{"compound": "the reaction CH3CH(CH3)OH* → CH3CH(CH2)OH* + H* on Ru(0001)", "method": "r²SCAN+rVV10//rev-vdW-DF2", "remark": "not checked against measurements", "reaction energy (each species adsorbed separately) [eV]": -0.37}
{"compound": "bare Mo(110)", "system": "reaction Et* + H* → C2H6 (ligand's removal by adsorbed hydrogen; following C2H6 → Et* + H*), 1.12 nm² cell", "method": "r²SCAN+rVV10", "remark": "not checked against measurements", "reaction energy (to the separated products) [eV]": 1.23, "reaction energy (to the adsorbed products, before desorption) [eV]": 0.90, "desorption energy of the gaseous product [eV]": 0.32}